Calculated properties

CuGdSi (P6₃/mmc, #194) by r²SCAN => absorption of a small sphere in water (400 to 700 nm) 23 μm²/μm³, absorption of a small sphere in water (700 to 1350 nm) 5.0 μm²/μm³
Pt₂Y₂Ge (C2/c, #15) by r²SCAN => absorption of a small sphere in water (400 to 700 nm) 19 μm²/μm³, absorption of a small sphere in water (700 to 1350 nm) 5.6 μm²/μm³
SnIr₃Ca₂ (R3̄m, #166) by r²SCAN => absorption of a small sphere in water (400 to 700 nm) 24 μm²/μm³, absorption of a small sphere in water (700 to 1350 nm) 3.5 μm²/μm³
SnAlTi₄ (C2/m, #12) by r²SCAN => absorption of a small sphere in water (400 to 700 nm) 13 μm²/μm³, absorption of a small sphere in water (700 to 1350 nm) 4.5 μm²/μm³
CaSc4Pd5 (P4/mmm) by r²SCAN => absorption of a small sphere in water (400 to 700 nm) 34 μm²/μm³, absorption of a small sphere in water (700 to 1350 nm) 5.1 μm²/μm³
AgRhBa₂ (Amm2, #38) by r²SCAN => absorption of a small sphere in water (400 to 700 nm) 20 μm²/μm³, absorption of a small sphere in water (700 to 1350 nm) 6.1 μm²/μm³
PtRuCrMo (Pmmm, #47) by r²SCAN => absorption of a small sphere in water (400 to 700 nm) 7.6 μm²/μm³, absorption of a small sphere in water (700 to 1350 nm) 3.1 μm²/μm³
Sn₂Ag₂Sr (P4/nmm, #129) by r²SCAN => absorption of a small sphere in water (400 to 700 nm) 25 μm²/μm³, absorption of a small sphere in water (700 to 1350 nm) 5.7 μm²/μm³
MnSrGe₃ (P6₃/mmc, #194) by r²SCAN => absorption of a small sphere in water (400 to 700 nm) 12 μm²/μm³, absorption of a small sphere in water (700 to 1350 nm) 3.6 μm²/μm³
RuHf₂Si₂ (Immm, #71) by r²SCAN => absorption of a small sphere in water (400 to 700 nm) 17 μm²/μm³, absorption of a small sphere in water (700 to 1350 nm) 4.3 μm²/μm³
Ga₂Cu₉Sr₃ (Immm, #71) by r²SCAN => absorption of a small sphere in water (400 to 700 nm) 29 μm²/μm³, absorption of a small sphere in water (700 to 1350 nm) 4.9 μm²/μm³
LaMgBi2 (P4/nmm) by r²SCAN+rVV10 => absorption of a small sphere in water (400 to 700 nm) 11 μm²/μm³, absorption of a small sphere in water (700 to 1350 nm) 7.6 μm²/μm³
IrRhHf₂ (Cmcm, #63) by r²SCAN => absorption of a small sphere in water (400 to 700 nm) 14 μm²/μm³, absorption of a small sphere in water (700 to 1350 nm) 4.4 μm²/μm³
SrCa2MgNi (P4/mmm) by r²SCAN => absorption of a small sphere in water (400 to 700 nm) 38 μm²/μm³, absorption of a small sphere in water (700 to 1350 nm) 8.1 μm²/μm³
In₂PtRh₃Y₂ (P3m1, #156) by r²SCAN => absorption of a small sphere in water (400 to 700 nm) 19 μm²/μm³, absorption of a small sphere in water (700 to 1350 nm) 5.2 μm²/μm³
Ni2Al5 (P63/mmc) by r²SCAN => absorption of a small sphere in water (400 to 700 nm) 11 μm²/μm³, absorption of a small sphere in water (700 to 1350 nm) 4.4 μm²/μm³